orthorhombic ordered CrP₀.₅As₀.₅(100) in Pmn2₁, 7.8 Å thick; PBEsol (remark: doubtful); surface energy: 2.1 J/m²
trigonal Cd₂MgS₃(112̄0) in P3m1, 8.2 Å thick; SevenNet-0 (machine-learned potential); surface energy: 0.4 J/m²
LiCuCl2 in P3m1, (11-20) surface, 3.9 Å film; PBE+D3 (remark: doubtful: it includes the strain energy of another functional's geometry); surface energy: 0.3 J/m²
c-TiS₂(001), 4.9 Å thick; PBE; surface energy: 0.3 J/m²
B20 OsSi(001), 9.5 Å thick; PW91 (remark: doubtful: it includes the strain energy of another functional's geometry); surface energy: 2.6 J/m²
L12 TaIr₃(111) in Pm3̄m, 9.1 Å thick; PBE; surface energy: 2.7 J/m²
L12 Fe₃Ge(111), 10.5 Å thick; LDA (remark: doubtful: it includes the strain energy of another functional's geometry); surface energy: 2.0 J/m²
RbMoRuAs2 in I-4m2, (100) surface, 7.8 Å film; PBEsol (remark: doubtful: it includes the strain energy of another functional's geometry); surface energy: 1.2 J/m²
α-ZrSi in Pnma, (100) surface, 7.0 Å film; PET-OMAD-S (machine-learned potential); surface energy: 2.4 J/m²
rhombohedral ordered Cs₀.₅Rb₀.₅Cl₀.₅I₀.₅(112̄0) in R3m, 5.1 Å thick; PBE; surface energy: 0.1 J/m²
orthorhombic TiVSi₄(110) in F222, 6.1 Å thick; PBE; surface energy: 2.3 J/m²
orthorhombic Ge₂N₂O(010) in Cmc2₁, 8.8 Å thick; PBEsol (remark: doubtful: it includes the strain energy of another functional's geometry); surface energy: 1.6 J/m²